First-principles data

[r²SCAN+rVV10] bare (100) face of TiN, reaction MoCl5 → MoCl4* + Cl* at a full inhibitor layer of diethyl disulfide (bound by Et2S2 → 2 C2H5S*; 2.8 per nm²), 1.78 nm² cell: atoms-in-molecules (AIM) charge of the reacting Ti atom at the transition state = 1.98 e, atoms-in-molecules (AIM) charge of the reacting Mo atom at the transition state = 1.70 e, atoms-in-molecules (AIM) charge of the reacting Cl atom at the transition state = -0.62 e
[r²SCAN+rVV10] monoclinic HfO2(-111) hydroxylated to 2.3 OH/nm² at terminal sites and 2.3 OH/nm² at bridging sites, HfCl4 adsorbed on a full inhibitor layer of (dimethylamino)trimethylsilane (bound by SiMe3(NMe2) + H* → SiC3H9* + C2H7N; 3.1 per nm²), less one molecule per cell,, 1.31 nm² cell (remark: the reference layer relaxed to a lower form): shortest Cl–Hf distance between the molecule and the surface (Cl in the molecule, Hf in the surface) = 2.59 Å, shortest Hf–O distance between the molecule and the surface (Hf in the molecule, O in the surface) = 2.07 Å, precursor Hf height above the top non-hydrogen atom of the undisturbed layer = -1.7 Å, q_Bader of the adsorbed molecule = -0.13 e
[transition-state theory on ωB97M-V//r²SCAN+rVV10] amorphous SiO2 with 4.1 OH per nm², carrying the product of O-H* + CoCp2 → O-Co(C5H5)* + CpH, reaction Co(C5H5)* + H2 → CoH(C5H5)* + H* (with that H on an atom that held the fragment), 1.45 nm² cell, gas at 10 Pa (remark: not checked against measurements; a spin crossing wasn't calculated; an unconfirmed saddle; one patch of a glass that a learned potential made; the precursor's own reaction is doubtful; the product can fall back, so it assumes a further step that takes 1 s; the slab has a lower form; with estimated vibrations): lg(r_net / s⁻¹) per site, competing pathways excluded, T = 150 °C = -21.7, lg(r_net / s⁻¹) per site, competing pathways excluded, T = 250 °C = -20.0, lg(r_net / s⁻¹) per site, competing pathways excluded, T = 350 °C = -18.8, lg(r_net / s⁻¹) per site, competing pathways excluded, T = 450 °C = -18.0
[transition-state theory on optB88-vdW//r²SCAN+rVV10] bare W(110) surface, reaction [C3H2N2]H* + Hf(NMe2)4 → [C3H2N2]Hf(NMe2)3* + HNMe2 (Hf(NMe2)4 = tetrakis(dimethylamido)hafnium) at a full inhibitor layer of imidazole (bound by imidazole → C3H3N2* + ½ H2; 6.1 per nm²), 1.48 nm² cell, gas at 10 Pa (remark: not checked against measurements; with estimated vibrations): lg(r_net / s⁻¹) per site, competing pathways excluded, T = 150 °C = -12.3, lg(r_net / s⁻¹) per site, competing pathways excluded, T = 250 °C = -11.3, lg(r_net / s⁻¹) per site, competing pathways excluded, T = 350 °C = -10.5